Simulation summary

Formula; System; Functional; Remark; Result
an isolated pair of neutral Ca and Te atoms; lowest electronic state found, spin-unrestricted; scalar-relativistic r2SCAN; -; "net unpaired electron count at an internuclear distance of 2 Å 0.00; net unpaired electron count at an internuclear distance of 2.2 Å 0.00; net unpaired electron count at an internuclear distance of 2.4 Å 0.00"
a-SiCN:H (21 at.% H, Si46N32C26H28); reaction Si-C + HF → Si-F + H-C of one molecule with one Si-C bond, for one 1.91 Å Si–C bond selected for low product energy, attacked Si coordinated by 2 N and 2 C, leaving C by 1 H and 3 Si, at 84°, 114° and 122° to the breaking bond; transition-state theory on r2SCAN+rVV10; "not checked against measurements; the glass is a bond-switching model; this glass's gap and easiest reactions may be those of defects; may be several orders of magnitude too high; no tunnelling or back reaction"; "intrinsic rate constant at 25 °C with the molecule in place at the bond (log10 of the value in s⁻¹) -8.5; decadic logarithm of the rate in s⁻¹, normalised per bond, with the dissolved molecules in equilibrium with 1 bar of gas at 25 °C -8.5"
free-standing (0001) film of 6 cation layers cut from layered hexagonal (P63/mmc) ZnO; Miller indices referred to a 3.4 × 3.4 × 4.4 Å cell, clean surface; r2SCAN+rVV10; "not checked against measurements; the k-mesh can miss a band edge"; electron affinity E_vac − EC (bulk EC, avg. of both faces) 4.27 eV
bare Ge(100) in the p(2×2) buckled-dimer reconstruction; C atom (bonded to O and 2 C, and to Ge of the surface) of intact adsorbed acetylacetone (enol), coverage 0.78 × 10¹⁴ cm⁻²; r2SCAN on r2SCAN+rVV10 geometries; -; "Bader charge on C in the ground state 0.26 e; atoms-in-molecules (AIM) charge on C with the core vacancy present and its charge counted -0.67 e; ΔN_Bader of the adsorbate (core-hole state minus ground state, overestimates charge transfer) 0.59"
H interstitial in amorphous In-Ga-Zn-O (In:Ga:Zn = 2:1:2); structure 1, 161 atoms per cell, EF = EC, μ = ½E(H2); HSE06 (relaxed in HSE06); "a learned potential made the glass; the activation energy is too high, to judge by measurements"; E_f + Em (lowest formation energy, long-range migration barrier), q = +1 0.17 eV
Mo(110) (clean surface); "reaction Hf(NMe2)4 → C8H23HfN4* + H* (by C-H scission; Hf(NMe2)4 = tetrakis(dimethylamido)hafnium) at a full inhibitor layer of bis(dimethylamino)dimethylsilane (bound by SiMe2(NMe2)2 → SiC6H17N2* + ½ H2; 2.0 per nm²), less one molecule per cell,, slab cell with a surface area of 1.54 nm²"; r2SCAN+rVV10; "an unconfirmed saddle; the inhibitors move aside, over an unknown barrier"; "transition-state Bader charge of the reacting Mo atom 0.19 e; transition-state Bader charge of the reacting C atom 0.17 e; transition-state Bader charge of the reacting H atom -0.18 e"
Si0.5Ge0.5(100)-(2×1), with one H on each dimer atom; recoil ejection of SiH from the surface, kick along the outward normal to the group SiH as a whole, which has 3 Si-Ge bonds to the surface and whose Si lies 1.47 Å below the highest atom, 1.22 nm² cell at 0 K; r2SCAN+rVV10 on r2SCAN geometries; not checked against measurements; energy cost of removing a neutral SiH group with both fragment and surface held rigid 6.67 eV
O vacancy near the interface of SiO2 on Si0.75Ge0.25(001) strained to Si; 0.3 Å into the Si0.75Ge0.25 from interface 1, at a site bonded to 2 Si, Fermi level at the VBM of Si0.75Ge0.25, against O2 molecules; HISS; "one site in one model; not checked against measurements"; E_form(q = 0) 5.40 eV